Formula	Space group	Functional	Result
Sc3Co2Ga9	Immm	r²SCAN	V/N 15.7 Å3/atom
Ag3InSn2	Cmcm	r²SCAN	small-sphere absorption in water over the 400–700 nm range 11 μm²/μm³; small-sphere absorption in water over the 700–1350 nm range 2.7 μm²/μm³